Computed values

formula, system, method, remark, quadrupole coupling eQVzz/h of ⁷⁵As [MHz], field-gradient asymmetry η, net spin on the atom (in its Voronoi cell) [electrons], net s spin on the atom (in its PAW sphere) [electrons], net p spin on the atom (in its PAW sphere) [electrons]
gallium monoarsenide, "vacancy-As pair (V_Ga–As_Ga), charge 0, spin 1/2, about C1 symmetry, nucleus: As with 4 Ga at 2.46 to 2.48 Å, 4.06 Å from the atom with the most spin", HSE06, probably depends on the cell's size, 24.4, 0.47, 0.044, 0.001, 0.026